With r2SCAN+U, we obtain for Ba2YMn3O8 (P4/mmm, #123) a dNN(Mn–O) of 1.96 Å, a dNN(Y–O) of 2.41 Å and a dNN(Ba–O) of 2.74 Å.